PET-MAD-S 1.6 (machine-learned potential) run on beta-Sn [I41/amd], -1% biaxial strain in the (001) plane finished: strain-induced change in total energy = 1.792 meV per atom, average of the two in-plane principal stresses (tension taken as positive) = -1.061 GPa
DFT (LDA) run on AlAs, ε_[001] = +1.5%, uniaxial finished: strain-induced change in total energy = 1.233 meV per atom, axial stress under uniaxial loading (tensile positive) = 1.201 GPa
DFT-PBE run on BaCO3 [R3m], ε_[0001] = +4.5%, uniaxial finished: strain-induced change in total energy = 2.534 meV per atom, axial stress under uniaxial loading (tensile positive) = 1.196 GPa
non-SCC DFTB (tight binding) run on alpha-quartz SiO2 [P3121], +2% biaxial strain in the (0001) plane finished: strain-induced change in total energy = 2.269 meV per atom, average of the two in-plane principal stresses (tension taken as positive) = 1.416 GPa